First-principles data

[ωB97X-D3(BJ)] gaseous CF3CHF⁺, singlet, cation of: 1,2,2,2-tetrafluoroethyl radical: zero-point energy = 0.898 eV, lowest harmonic wavenumber ν̃_min = 38 1/cm, highest harmonic frequency = 3123 1/cm
[ωB97X-D3(BJ)] gaseous HfCpBr2, name: dibromo(cyclopentadienyl)hafnium: zero-point energy = 2.352 eV